DFT results

With DFT-LDA, we obtain for the (111) face of Ni2B (#225) (8.3-Å-thick slab) a work function Φ of 5.02 eV. Calculations on substitutional Cr on the Al site in D0c Pt3Al (on 1 of 8 sublattice sites) with r2SCAN meta-GGA yield a DOS near EF (about ±0.4 eV) of 0.612 states/eV per atom, a spin polarization ratio near the Fermi energy of 15.78 % and a highest spin moment of any atom of 3.005 μ_B. Calculations on CaIrFeGe2 (I-4m2) with DFT (PBEsol) yield a magnetic moment per atom of 0.16 μB per atom. Calculations on the (110) face of Ru4Ni (#71) (8.6-Å-thick slab) with r²SCAN+rVV10 yield a calculated energy band gap of 0.00 eV. With r2SCAN meta-GGA, we obtain for a (110) slab of VNi (film thickness ~9 Å, {100}-oriented with respect to the parent cubic axes, Pt in place of the outermost Ni) a work function Φ of 4.79 eV. With DFT (PBEsol), we obtain for the (111) face of Mg2RuH6 (#225) (7.6-Å-thick slab) a surface energy σ of 0.56 J m-2. With MACE-MPA-0 (machine-learned potential), we obtain for a neutral S vacancy (site 5 of 5) in Ti3S5Te (P3m1) (36-atom cell, from the pure elements) (remark: doubtful: it includes the strain energy of another functional's geometry) an energy of formation of 2.00 eV. With HSE06 hybrid DFT, we obtain for a neutral O interstitial in Sr3GeO (#74) (simulation box of 30 atoms) a calculated widest gap in the density of states around EF of 0.861 eV and a calculated HOMO-LUMO energy gap ΔEHL of 0.861 eV.